First-principles data

NbMoSi2C4 (P3m1, trigonal), Al-on-Mo substitution (Al_Mo), 1-in-4 replacement; MS-PBEl; DOS within ~0.4 eV of E_F: 0.402 states/eV per atom
W2MoVSe8 (Pmm2), Sb substituting for W (site 2 of 2), 1 in 4; hybrid DFT (HSE06); DOS within ~0.4 eV of E_F: 0.305 states/eV per atom